* HfZrMoRh (P4mm, no. 99): r²SCAN per-atom electron population of the occupied Hf(5d) states 2.9, band center ε_5d − EF of occupied Hf states -2.20 eV, per-atom electron population of the occupied Zr(4d) states 3.0, band center ε_4d − EF of occupied Zr states -2.09 eV, per-atom electron population of the occupied Mo(4d) states 5.4, band center ε_4d − EF of occupied Mo states -1.55 eV
* Cu3Ni(OH)6Br2 (R-3m): r2SCAN+U per-atom electron population of the occupied Cu(3d) states 9.2, occupied Cu 3d band centre relative to the VBM -3.45 eV, per-atom electron population of the occupied Ni(3d) states 8.2, occupied Ni 3d band centre relative to the VBM -2.50 eV, per-atom electron population of the occupied O(2p) states 5.1, occupied O 2p band centre relative to the VBM -3.83 eV
* HfTiSn (P4/nmm, no. 129): r²SCAN per-atom electron population of the occupied Hf(5d) states 3.1, band center ε_5d − EF of occupied Hf states -1.85 eV, per-atom electron population of the occupied Ti(3d) states 2.9, band center ε_3d − EF of occupied Ti states -1.45 eV, per-atom electron population of the occupied Sn(5s) states 1.3, band center ε_5s − EF of occupied Sn states -8.26 eV
* La2MgAl (Fm-3m, no. 225): r²SCAN per-atom electron population of the occupied La(5d) states 2.5, band center ε_5d − EF of occupied La states -1.38 eV, per-atom electron population of the occupied La(4f) states 0.1, band center ε_4f − EF of occupied La states -0.80 eV, per-atom electron population of the occupied Al(3p) states 2.3, band center ε_3p − EF of occupied Al states -1.27 eV
* RhPdBi2 (P-3m1, no. 164): r²SCAN per-atom electron population of the occupied Rh(4d) states 8.5, band center ε_4d − EF of occupied Rh states -2.34 eV, per-atom electron population of the occupied Pd(4d) states 9.3, band center ε_4d − EF of occupied Pd states -3.21 eV, per-atom electron population of the occupied Bi(6s) states 1.8, band center ε_6s − EF of occupied Bi states -11.27 eV
* Rb2Zn(H2P2O7)2·2H2O (P-1, no. 2): r²SCAN per-atom electron population of the occupied Rb(4p) states 6.0, occupied Rb 4p band centre relative to the VBM -8.03 eV, per-atom electron population of the occupied Zn(3d) states 10, occupied Zn 3d band centre relative to the VBM -3.03 eV, per-atom electron population of the occupied H(1s) states 0.4, occupied H 1s band centre relative to the VBM -6.94 eV
* Eu2TiSbO7 (Ima2): r²SCAN per-atom electron population of the occupied Eu(5d) states 1.0, band center ε_5d − EF of occupied Eu states -4.94 eV, per-atom electron population of the occupied Eu(4f) states 6.6, band center ε_4f − EF of occupied Eu states -0.74 eV, per-atom electron population of the occupied Ti(3d) states 1.9, band center ε_3d − EF of occupied Ti states -5.73 eV
* BaGa2I6 (R3, no. 146): r2SCAN+rVV10 per-atom electron population of the occupied Ba(5p) states 6.0, occupied Ba 5p band centre relative to the VBM -12.72 eV, per-atom electron population of the occupied Ga(4s) states 1.1, occupied Ga 4s band centre relative to the VBM -6.21 eV, per-atom electron population of the occupied Ga(4p) states 1.8, per-atom electron population of the occupied I(5p) states 5.3
* Th7Pt3 (P63mc): r²SCAN per-atom electron population of the occupied Th(6d) states 2.9, band center ε_6d − EF of occupied Th states -1.93 eV, per-atom electron population of the occupied Th(5f) states 0.5, band center ε_5f − EF of occupied Th states -1.63 eV, per-atom electron population of the occupied Pt(5d) states 8.7, band center ε_5d − EF of occupied Pt states -4.15 eV
* SrRuZn2Ga (P4/mmm, no. 123): r²SCAN per-atom electron population of the occupied Ru(4d) states 8.0, band center ε_4d − EF of occupied Ru states -2.07 eV, per-atom electron population of the occupied Zn(3d) states 10, band center ε_3d − EF of occupied Zn states -6.89 eV, per-atom electron population of the occupied Ga(4s) states 1.5, band center ε_4s − EF of occupied Ga states -6.06 eV
* LuYV2O8 (I-4m2, no. 119): r²SCAN per-atom electron population of the occupied Lu(5d) states 1.1, occupied Lu 5d band centre relative to the VBM -2.65 eV, per-atom electron population of the occupied Lu(4f) states 14, occupied Lu 4f band centre relative to the VBM -1.57 eV, per-atom electron population of the occupied Y(4d) states 1.1, occupied Y 4d band centre relative to the VBM -2.61 eV
* Ti4V2Al3N3 (C2/c, no. 15): r²SCAN per-atom electron population of the occupied Ti(3d) states 2.8, band center ε_3d − EF of occupied Ti states -2.65 eV, per-atom electron population of the occupied V(3d) states 3.8, band center ε_3d − EF of occupied V states -2.32 eV, per-atom electron population of the occupied Al(3p) states 2.3, band center ε_3p − EF of occupied Al states -3.25 eV
* Rb3Mn2H9 (R-3c, no. 167): r²SCAN per-atom electron population of the occupied Rb(4p) states 6.0, occupied Rb 4p band centre relative to the VBM -11.10 eV, per-atom electron population of the occupied Mn(3d) states 5.4, occupied Mn 3d band centre relative to the VBM -2.93 eV, per-atom electron population of the occupied H(1s) states 1.4, occupied H 1s band centre relative to the VBM -3.01 eV
* BaAuGa (P-6m2, no. 187): r²SCAN per-atom electron population of the occupied Ga(4p) states 2.7, band center ε_4p − EF of occupied Ga states -1.99 eV
* beta-MoGe2 (I4/mmm): r²SCAN per-atom electron population of the occupied Mo(4d) states 5.5, band center ε_4d − EF of occupied Mo states -2.64 eV, per-atom electron population of the occupied Ge(4s) states 1.3, band center ε_4s − EF of occupied Ge states -9.02 eV, per-atom electron population of the occupied Ge(4p) states 2.6, band center ε_4p − EF of occupied Ge states -4.39 eV
* CaTa2O(P4O13)(P2O7) (C2/m, no. 12): r²SCAN per-atom electron population of the occupied Ta(5d) states 2.4, occupied Ta 5d band centre relative to the VBM -4.34 eV, per-atom electron population of the occupied P(3p) states 1.1, occupied P 3p band centre relative to the VBM -5.59 eV, per-atom electron population of the occupied O(2p) states 5.0, occupied O 2p band centre relative to the VBM -2.93 eV
* K6PuO6 (R-3, no. 148): r2SCAN+U per-atom electron population of the occupied O(2p) states 4.9, occupied O 2p band centre relative to the VBM -2.05 eV
* Ba4IrAuI2 (P2/m, no. 10): r2SCAN+rVV10 per-atom electron population of the occupied Ba(5p) states 6.0, band center ε_5p − EF of occupied Ba states -14.12 eV, per-atom electron population of the occupied Ir(5d) states 8.9, band center ε_5d − EF of occupied Ir states -1.73 eV, per-atom electron population of the occupied Au(5d) states 9.8, band center ε_5d − EF of occupied Au states -4.94 eV
* Cu3Zn (P63/mmc): r²SCAN per-atom electron population of the occupied Cu(3d) states 9.8, band center ε_3d − EF of occupied Cu states -3.19 eV, per-atom electron population of the occupied Zn(3d) states 10, band center ε_3d − EF of occupied Zn states -7.66 eV
* Na2Y3(TeO3)4Cl3 (C2/c, no. 15): r²SCAN per-atom electron population of the occupied Y(4d) states 1.1, occupied Y 4d band centre relative to the VBM -3.02 eV, per-atom electron population of the occupied Te(5s) states 1.3, occupied Te 5s band centre relative to the VBM -8.08 eV, per-atom electron population of the occupied Te(5p) states 1.9, occupied Te 5p band centre relative to the VBM -4.02 eV
* Zr2FeP (P21/m, no. 11): r²SCAN per-atom electron population of the occupied Zr(4d) states 3.2, band center ε_4d − EF of occupied Zr states -2.06 eV, per-atom electron population of the occupied Fe(3d) states 6.8, band center ε_3d − EF of occupied Fe states -2.33 eV, per-atom electron population of the occupied P(3p) states 3.8, band center ε_3p − EF of occupied P states -4.31 eV
* FeNi2Zn (I4/mmm): r²SCAN per-atom electron population of the occupied Fe(3d) states 6.6, band center ε_3d − EF of occupied Fe states -3.55 eV, per-atom electron population of the occupied Ni(3d) states 8.9, band center ε_3d − EF of occupied Ni states -2.34 eV, per-atom electron population of the occupied Zn(3d) states 10, band center ε_3d − EF of occupied Zn states -7.58 eV
* Ti2Ni-type Hf2Pt: r²SCAN per-atom electron population of the occupied Hf(5d) states 3.0, occupied Hf 5d band centre relative to the VBM -2.50 eV, per-atom electron population of the occupied Pt(5d) states 8.7, occupied Pt 5d band centre relative to the VBM -4.42 eV
* Mg6Rh2Ag (P-3m1): r²SCAN per-atom electron population of the occupied Rh(4d) states 9.0, band center ε_4d − EF of occupied Rh states -2.06 eV, per-atom electron population of the occupied Ag(4d) states 9.9, band center ε_4d − EF of occupied Ag states -5.72 eV